Q: What does MACE-MPA-0 (machine-learned potential) give for In₃PSb₂ [Cm, #8]?
A: The elastic Debye temperature is 192.7 K.

Task: estimate the DFT-PBEsol result for ScTiTaO₆ [P4₂nm, #102].
Answer: elastic Debye temperature 604.2 K

Q: What does CHGNet 0.3.0 (machine-learned potential) give for Y6AsPSb4 [Cmmm]?
A: The elastic Debye temperature is 146.3 K.

Q: What does DFT-PBEsol give for Au₂Cu₈Ge [C2/m, #12]?
A: The elastic Debye temperature is 262.8 K.

Q: What does DFT-PBEsol give for Al₂GeSe [I-42d, #122]?
A: The elastic Debye temperature is 336.1 K.

Q: What does PET-OMat-S (machine-learned potential) give for Ge3C [Imm2]?
A: The elastic Debye temperature is 271.8 K.

Q: What does MACE-MPA-0 (machine-learned potential) give for In₂Al₃O₈ [C2/m, #12]?
A: The elastic Debye temperature is 491.5 K.

Task: estimate the PET-MAD-S 1.6 (machine-learned potential) result for CsRb₂In₉ [I-4m2, #119].
Answer: elastic Debye temperature 157.2 K

Task: estimate the PET-OMAD-S (machine-learned potential) result for BaMgGe [Pnma, #62].
Answer: elastic Debye temperature 252.2 K

Q: What does DFT (r2SCAN) give for Fr₃CsH₄O₄ [P1, #1]?
A: The elastic Debye temperature is 159.3 K.

Task: estimate the DFT-PBEsol result for ordered BeSn₀.₅Si₀.₅P₂ [I-4, #82].
Answer: elastic Debye temperature 527.1 K

Q: What does DFT (r2SCAN) give for Sc₃Cu₂AgSe₆ [P-31m, #162]?
A: The elastic Debye temperature is 247.0 K.

Task: estimate the DFT-PBEsol result for TaNbCN [P3m1, #156].
Answer: elastic Debye temperature 615.8 K

Task: estimate the PET-OMat-S (machine-learned potential) result for Y₄BS₃ [Cmmm, #65].
Answer: elastic Debye temperature 423.5 K

Q: What does DFT-PBEsol give for Ga₁₃CN [R3m, #160]?
A: The elastic Debye temperature is 318.8 K.

Q: What does DFT-PBEsol give for Ag7AuAl2Sb [Cm]?
A: The elastic Debye temperature is 214.8 K.

Task: estimate the DFT-PBEsol result for Fe2CoNi4 [I4/mmm].
Answer: elastic Debye temperature 493.0 K

Q: What does EAM (force field) give for TaAg₆Pt₂ [Immm, #71]?
A: The elastic Debye temperature is 202.7 K.

Task: estimate the DFT (r2SCAN) result for ordered Ba₀.₅Ca₀.₅As₀.₅P₀.₅ [P3m1, #156].
Answer: elastic Debye temperature 279.1 K

Task: estimate the GFN1-xTB (tight binding) result for B3AlNP3 [Amm2].
Answer: elastic Debye temperature 816.6 K

Task: estimate the hybrid DFT (HSE06) result for TiSi [C2/c].
Answer: elastic Debye temperature 657.0 K

Q: What does DFT-PBEsol give for MgPt2Al [I4/mmm]?
A: The elastic Debye temperature is 317.9 K.

Q: What does PET-OMAD-S (machine-learned potential) give for Mg₂La₈Ag₄ZnCu [P2/m, #10]?
A: The elastic Debye temperature is 124.3 K.

Q: What does DFT-PBEsol give for CsUO₃Br [P2₁/m, #11]?
A: The elastic Debye temperature is 176.8 K.

Q: What does DFT-PBEsol give for CuTa2O6 [P-1] (remark: not the ground state)?
A: The elastic Debye temperature is 380.1 K.

Q: What does DFT-PBEsol give for Ca₂ScO₃ [Immm, #71]?
A: The elastic Debye temperature is 707.1 K.

Task: estimate the DFT-PBEsol result for Li₆Zn₅Sn [Immm, #71].
Answer: elastic Debye temperature 331.7 K

Task: estimate the DFT-PBEsol result for RbCdInIBr₅ [P1, #1].
Answer: elastic Debye temperature 102.0 K

Q: What does DFT-PBEsol give for Zr₂Ti₂N₃ [C2/m, #12]?
A: The elastic Debye temperature is 647.7 K.

Task: estimate the DFT-PBEsol result for CsIF [I4/mmm, #139].
Answer: elastic Debye temperature 125.9 K

Task: estimate the PET-MAD-S 1.6 (machine-learned potential) result for ordered Mo₀.₅W₂.₅Al₄ [Cmmm, #65].
Answer: elastic Debye temperature 387.7 K

Q: What does DFT-PBEsol give for Y2ScZn [P4mm]?
A: The elastic Debye temperature is 282.8 K.